Simulation summary

crystal & symmetry & case & functional & ionization energy [eV] \\
\hline
RbAlF4 & P4/mbm & (101) surface, ending in half a plane of F over half a plane of F, RbAl, 2 F, 2 F and RbAl, from the bulk band edges & r2SCAN & 9.1 \\
CaBiO3 & R3 & (10-17) surface, ending in Bi over O, from the bulk band edges & r2SCAN & 4.8 \\
Pb2O3 & R-3 & (01-18) surface, ending in half a plane of O over Pb, half a plane of O and Pb, from the bulk band edges & HSE06 & 6.1 \\
Ca$_{4}$O$_{6}$Ru(10$\bar{1}$1) slab & No. 167 & O-terminated, with 2 Ca beneath, from the bulk band edges & r2SCAN & 2.5 \\
Nb$_{3}$O$_{24}$P$_{6}$Zr(10$\bar{1}$4) slab & No. 146 & ZrNbO$_{4}$-terminated, with O beneath, from the bulk band edges & r2SCAN & 4.6 \\
BaPdS$_{2}$(130) slab & No. 63 & S-terminated, with BaS beneath, from the bulk band edges & r2SCAN+rVV10 & 4.4 \\
MgSe$_{2}$Zn(010) slab & No. 31 & ZnSe-terminated, with ZnSe beneath, from the bulk band edges & r2SCAN+rVV10 & 6.4 \\
Ag$_{2}$CdSnTe$_{4}$(110) slab & No. 121 & CdSnTe$_{2}$-terminated, with Ag$_{2}$Te$_{2}$ beneath, from the bulk band edges & r2SCAN+rVV10 & 5.2 \\
Mg3N2 & R-3c & (10-11) surface, ending in Mg over N, Mg and N, from the bulk band edges & r2SCAN & 4.1 \\
CaCr(PO4)2 & C2/m & (001) surface, ending in half a plane of Ca over O, from the bulk band edges & r2SCAN & 5.0 \\
double perovskite Ba$_{2}$MnMoO$_{6}$(110) slab & - & terminated by 2 O, with Ba$_{2}$MnMoO$_{2}$ beneath, from the bulk band edges & HSE06 & 5.7 \\
Ba2LaSbO6 & R-3 & (11-20) surface, ending in half a plane of O over O, from the bulk band edges & HSE06 & 6.7 \\